DFT (r2SCAN) run on Ni2AuAgIn4 intermetallic (#10) finished: volume = 19.8 A^3/atom
DFT (r2SCAN) run on neptunium phosphide NpP2 (#129) finished: volume = 19.2 A^3/atom
DFT-PBEsol run on MnFeCo6 (Cmmm) (remark: doubtful) finished: volume = 10.3 A^3/atom
hybrid DFT (HSE06) run on As4 Ga4 Hg1 S1 (#160) finished: volume = 23.4 A^3/atom
hybrid DFT (HSE06) run on silver lithium titanium sulfide Ag2Li2TiS4 (#121), +2% uniaxial deformation along [001] finished: volume = 21.4 A^3/atom
r2SCAN+rVV10 run on Pb3STeSe (C2/m), +1.2% biaxial strain in the (100) plane finished: volume = 30.0 A^3/atom
PET-OMAD-S (machine-learned potential) run on beryllium cadmium telluride BeCd6Te7 (#146) finished: volume = 32.1 A^3/atom
DFT-PBEsol run on In4Pb intermetallic (#164) finished: volume = 26.7 A^3/atom
DFT-PBEsol run on Ga2 In2 N1 Sb3 (#156) finished: volume = 27.0 A^3/atom
rigid-ion Morse (force field) run on Ge2 O6 Sn1 (#162) finished: volume = 10.3 A^3/atom
PET-OMat-S (machine-learned potential) run on lanthanum cobalt copper oxide La2CoCuO6 (#148) finished: volume = 11.7 A^3/atom
DFT-PBEsol run on Li8Cu (I4/mmm) finished: volume = 17.4 A^3/atom